First-principles data

At the r2SCAN meta-GGA level, BaHfW2O6 (2 1 1) (Amm2) (remark: may be polar) shows a surface energy per unit area of 1.44 J/m^2.